Calculated properties

PBEsol on HSE06 geometries run on diamond cubic elemental silicon, substitutional Sn paired with the H interstitial, charge 0, spin 1/2, about C3v symmetry, nucleus: Si with 4 Si at 2.35 to 2.36 Å, 6.02 Å from the atom with the most spin, mean of 3 alike (remark: this charge is never the stable one; sensitive to the k-mesh) finished: spin density integrated over the atom's Voronoi cell = 0.011 electrons